Computed values

## Sb2S3, sheet, -1% biaxial strain in its plane
DFT (PBE) results
ionization potential (IP): 6.10 eV